Calculated properties

Q: What does r2SCAN+rVV10 give for GaSeCl [Pmn2_1]?
A: The n(Ga 4s) per atom summed over filled states is 1.0, the Ga 4s-band center vs. VBM (occupied states) is -6.68 eV, the n(Ga 4p) per atom summed over filled states is 1.7, the n(Se 4p) per atom summed over filled states is 4.3, the Se 4p-band center vs. VBM (occupied states) is -2.00 eV and the n(Cl 3p) per atom summed over filled states is 5.4.

Q: What does r²SCAN give for NaLiPbF6 [P-31c]?
A: The n(Pb 6s) per atom summed over filled states is 0.8, the Pb 6s-band center vs. VBM (occupied states) is -5.48 eV, the n(Pb 6p) per atom summed over filled states is 0.7, the Pb 6p-band center vs. VBM (occupied states) is -2.34 eV, the n(F 2p) per atom summed over filled states is 5.6 and the F 2p-band center vs. VBM (occupied states) is -0.91 eV.

Q: What does r²SCAN give for CaRhGe2 [Cmcm]?
A: The n(Rh 4d) per atom summed over filled states is 8.5, the EF-referenced center of mass of the occupied Rh 4d partial DOS is -2.82 eV, the n(Ge 4s) per atom summed over filled states is 1.5, the EF-referenced center of mass of the occupied Ge 4s partial DOS is -8.69 eV, the n(Ge 4p) per atom summed over filled states is 2.9 and the EF-referenced center of mass of the occupied Ge 4p partial DOS is -3.18 eV.

Task: estimate the r²SCAN result for Ba6Ag3O [Cmc21].
Answer: n(Ba 5p) per atom summed over filled states 5.9, EF-referenced center of mass of the occupied Ba 5p partial DOS -14.49 eV, n(Ag 4d) per atom summed over filled states 9.9, EF-referenced center of mass of the occupied Ag 4d partial DOS -5.00 eV, n(O 2p) per atom summed over filled states 5.3 and EF-referenced center of mass of the occupied O 2p partial DOS -3.94 eV

Q: What does r²SCAN give for AlSnIrO6 [P-31c]?
A: The n(Ir 5d) per atom summed over filled states is 6.4, the Ir 5d-band center vs. VBM (occupied states) is -4.21 eV, the n(O 2p) per atom summed over filled states is 5.0 and the O 2p-band center vs. VBM (occupied states) is -4.18 eV.

Task: estimate the r²SCAN result for Zr2Ni2P3 [C2/m].
Answer: n(Zr 4d) per atom summed over filled states 3.2, EF-referenced center of mass of the occupied Zr 4d partial DOS -3.15 eV, n(Ni 3d) per atom summed over filled states 8.9, EF-referenced center of mass of the occupied Ni 3d partial DOS -2.54 eV, n(P 3p) per atom summed over filled states 3.8 and EF-referenced center of mass of the occupied P 3p partial DOS -4.52 eV

Task: estimate the r2SCAN+rVV10 result for La8SnBi4Te3 [R-3m].
Answer: n(La 5d) per atom summed over filled states 2.0, n(La 4f) per atom summed over filled states 0.2, EF-referenced center of mass of the occupied La 4f partial DOS -1.80 eV, n(Sn 5s) per atom summed over filled states 1.4, EF-referenced center of mass of the occupied Sn 5s partial DOS -6.84 eV and n(Sn 5p) per atom summed over filled states 3.1

Q: What does r²SCAN give for K2TiH2F8 [P2_1/c]?
A: The n(F 2p) per atom summed over filled states is 5.6 and the F 2p-band center vs. VBM (occupied states) is -1.43 eV.

Task: estimate the r²SCAN result for AcRuTlH6 [P3m1].
Answer: n(Tl 6s) per atom summed over filled states 1.6, Tl 6s-band center vs. VBM (occupied states) -4.79 eV, n(Tl 6p) per atom summed over filled states 1.2, Tl 6p-band center vs. VBM (occupied states) -3.58 eV, n(H 1s) per atom summed over filled states 1.1 and H 1s-band center vs. VBM (occupied states) -3.93 eV

Task: estimate the r²SCAN result for LaAg6Ga2 [P4/mmm].
Answer: n(Ga 4s) per atom summed over filled states 1.2, EF-referenced center of mass of the occupied Ga 4s partial DOS -6.77 eV, n(Ga 4p) per atom summed over filled states 2.5 and EF-referenced center of mass of the occupied Ga 4p partial DOS -2.48 eV

Task: estimate the r²SCAN result for SrGaO(BO3) [Pccn].
Answer: n(Ga 4s) per atom summed over filled states 0.5, Ga 4s-band center vs. VBM (occupied states) -5.61 eV, n(Ga 4p) per atom summed over filled states 0.8, Ga 4p-band center vs. VBM (occupied states) -3.34 eV, n(B 2p) per atom summed over filled states 1.0 and B 2p-band center vs. VBM (occupied states) -3.69 eV

Q: What does r²SCAN give for Hf6AuAs2 [P-62m]?
A: The n(Hf 5d) per atom summed over filled states is 3.1, the EF-referenced center of mass of the occupied Hf 5d partial DOS is -2.10 eV, the n(Au 5d) per atom summed over filled states is 9.2, the EF-referenced center of mass of the occupied Au 5d partial DOS is -6.28 eV, the n(As 4s) per atom summed over filled states is 1.5 and the EF-referenced center of mass of the occupied As 4s partial DOS is -12.08 eV.

Task: estimate the r²SCAN result for FeHC5O4 [C2/m].
Answer: n(O 2p) per atom summed over filled states 4.7 and EF-referenced center of mass of the occupied O 2p partial DOS -6.05 eV

Task: estimate the r²SCAN result for La5Ni2Al [I4/mcm].
Answer: n(La 5d) per atom summed over filled states 2.3, EF-referenced center of mass of the occupied La 5d partial DOS -1.51 eV, n(La 4f) per atom summed over filled states 0.2, EF-referenced center of mass of the occupied La 4f partial DOS -1.17 eV, n(Ni 3d) per atom summed over filled states 8.8 and EF-referenced center of mass of the occupied Ni 3d partial DOS -1.91 eV

Task: estimate the r²SCAN result for Sr12Cu6In [Im-3].
Answer: n(Cu 3d) per atom summed over filled states 9.9, EF-referenced center of mass of the occupied Cu 3d partial DOS -2.95 eV, n(In 5s) per atom summed over filled states 1.7, EF-referenced center of mass of the occupied In 5s partial DOS -4.78 eV, n(In 5p) per atom summed over filled states 3.6 and EF-referenced center of mass of the occupied In 5p partial DOS -0.75 eV

Q: What does r2SCAN+rVV10 give for C12H10Dy2O16 [P-1]?
A: The n(Dy 5d) per atom summed over filled states is 1.2, the Dy 5d-band center vs. VBM (occupied states) is -4.20 eV, the n(H 1s) per atom summed over filled states is 0.4, the H 1s-band center vs. VBM (occupied states) is -6.52 eV, the n(C 2p) per atom summed over filled states is 2.3 and the C 2p-band center vs. VBM (occupied states) is -5.23 eV.